First-principles data

[r²SCAN] one additional O atom incorporated in an amorphous W2N matrix, one cell, ground-state site, nearby W at 2.00, 2.06, 2.10 and 2.11 Å (remark: a learned potential made the glass): vibrational frequency of O in the fixed host (lowest of three modes) = 445 cm⁻¹, vibrational frequency of O in the fixed host (middle of three modes) = 545 cm⁻¹, vibrational frequency of O in the fixed host (highest of three modes) = 595 cm⁻¹
[rev-vdW-DF2] interstitial O in the Cu(110) subsurface, O: 1.8 at./nm², strongest-binding site 2.15–4.3 Å deep: vibrational frequency of O in the fixed host (lowest of three modes) = 376 cm⁻¹, vibrational frequency of O in the fixed host (middle of three modes) = 382 cm⁻¹, vibrational frequency of O in the fixed host (highest of three modes) = 388 cm⁻¹
[rev-vdW-DF2] adatom of oxygen on the (0001)-oriented ruthenium surface, most favorable site of the most weakly adsorbed atom at a surface coverage of 5.2 O atoms per nm² (3 per supercell), the rest left on the surface: vibrational frequency of O in the fixed host (lowest of three modes) = 353 cm⁻¹, vibrational frequency of O in the fixed host (middle of three modes) = 355 cm⁻¹, vibrational frequency of O in the fixed host (highest of three modes) = 493 cm⁻¹
[rev-vdW-DF2] the transition state for diffusion of O into the Pd(100) surface, 1.6 O atoms/nm², between its most stable site on the surface and that up to 2.15 Å deep: vibrational frequency of O in the fixed host (lower of two modes across the path) = 350 cm⁻¹, vibrational frequency of O in the fixed host (higher of two modes across the path) = 543 cm⁻¹
[rev-vdW-DF2] interstitial O in the subsurface of Si-terminated TaSi2(10-12), most stable subsurface site within 2.15 Å of the surface, 1.0 O per nm²: vibrational frequency of O in the fixed host (lowest of three modes) = 279 cm⁻¹, vibrational frequency of O in the fixed host (middle of three modes) = 377 cm⁻¹, vibrational frequency of O in the fixed host (highest of three modes) = 652 cm⁻¹
[rev-vdW-DF2] the transition state for diffusion of O into the ferromagnetic Ni(111) surface, 2.1 O atoms/nm², between its most stable site up to 2.15 Å deep and that 2.15 to 4.3 Å deep: vibrational frequency of O in the fixed host (lower of two modes across the path) = 686 cm⁻¹, vibrational frequency of O in the fixed host (higher of two modes across the path) = 690 cm⁻¹
[rev-vdW-DF2] subsurface interstitial O under the Si-terminated CoSi2(111) surface, 2.0 O atoms/nm², most stable site 2.58 to 5.16 Å deep: vibrational frequency of O in the fixed host (lowest of three modes) = 231 cm⁻¹, vibrational frequency of O in the fixed host (middle of three modes) = 655 cm⁻¹, vibrational frequency of O in the fixed host (highest of three modes) = 710 cm⁻¹
[rev-vdW-DF2] subsurface O interstitial at the Si-terminated (112) surface of tetragonal WSi2, adsorbate density 4.8 O nm⁻² (4/cell), lowest-energy position of the weakest-bound atom for depths from 2.15 to 4.3 Å, remaining adsorbates on the surface: vibrational frequency of O in the fixed host (lowest of three modes) = 443 cm⁻¹, vibrational frequency of O in the fixed host (middle of three modes) = 483 cm⁻¹, vibrational frequency of O in the fixed host (highest of three modes) = 635 cm⁻¹
[rev-vdW-DF2] subsurface O_i in TiSi2(111) (C54 phase, Si termination), axes a < b < c, the most weakly bound atom of an adsorbed layer of 4.4 O atoms/nm² (3 per cell), with the others left on the surface, most stable site up to 2.15 Å deep (remark: the clean surface is partly reconstructed; metastable, as a structure with a displaced host atom lies lower): vibrational frequency of O in the fixed host (lowest of three modes) = 327 cm⁻¹, vibrational frequency of O in the fixed host (middle of three modes) = 425 cm⁻¹, vibrational frequency of O in the fixed host (highest of three modes) = 612 cm⁻¹
[r²SCAN] an extra O atom in amorphous TiN, in one cell, at the most stable site, with nearby atoms Ti 1.95, Ti 1.99, Ti 2.02, Ti 2.05 Å away (remark: a learned potential made the glass): vibrational frequency of O in the fixed host (lowest of three modes) = 395 cm⁻¹, vibrational frequency of O in the fixed host (middle of three modes) = 450 cm⁻¹, vibrational frequency of O in the fixed host (highest of three modes) = 618 cm⁻¹
[rev-vdW-DF2] atomic O on the ferromagnetic Co(0001) surface, 2.1 O/nm², most stable site: vibrational frequency of O in the fixed host (lowest of three modes) = 370 cm⁻¹, vibrational frequency of O in the fixed host (middle of three modes) = 371 cm⁻¹, vibrational frequency of O in the fixed host (highest of three modes) = 484 cm⁻¹
[r²SCAN] one additional O atom incorporated in an amorphous Ru50Ta50 matrix, in one cell, at the highest saddle of the easiest endless path, with nearby atoms Ta 2.01, Ta 2.05, Ru 2.11, Ru 2.29 Å away (remark: a learned potential made the glass; no mode is imaginary here, as the unstable one also moves the host): vibrational frequency of O in the fixed host (lowest of three modes) = 91 cm⁻¹, vibrational frequency of O in the fixed host (middle of three modes) = 343 cm⁻¹, vibrational frequency of O in the fixed host (highest of three modes) = 596 cm⁻¹
[rev-vdW-DF2] subsurface O interstitial in NiSi(111) (Ni/Si termination), axes b < a < c, the most weakly bound atom of an adsorbed layer of 10.4 O atoms/nm² (8 per cell), with the others left on the surface, most stable site 2.15 to 4.3 Å deep (remark: the layer reconstructs the surface, and other reconstructions may be lower): vibrational frequency of O in the fixed host (lowest of three modes) = 257 cm⁻¹, vibrational frequency of O in the fixed host (middle of three modes) = 522 cm⁻¹, vibrational frequency of O in the fixed host (highest of three modes) = 656 cm⁻¹
[r²SCAN] one additional O atom incorporated in an amorphous Ta50Si20N30 matrix, one cell, ground-state site, nearby Ta at 2.04, 2.13, 2.22 and 2.43 Å (remark: a learned potential made the glass): vibrational frequency of O in the fixed host (lowest of three modes) = 261 cm⁻¹, vibrational frequency of O in the fixed host (middle of three modes) = 427 cm⁻¹, vibrational frequency of O in the fixed host (highest of three modes) = 479 cm⁻¹
[rev-vdW-DF2] TS for inward diffusion of O at Si-terminated IrSi(011), axes b < a < c, 1.3 O atoms/nm², between its most stable site on the surface and that up to 2.15 Å deep: vibrational frequency of O in the fixed host (lower of two modes across the path) = 426 cm⁻¹, vibrational frequency of O in the fixed host (higher of two modes across the path) = 704 cm⁻¹